Calculated properties

compound & symmetry & method & softest optical mode frequency at q = 0 (negative if unstable) [1/cm] \\
\hline
copper cadmium zinc oxide CuCdZn2O4 & #156 & PET-OMat-S (machine-learned potential) & 46.42 \\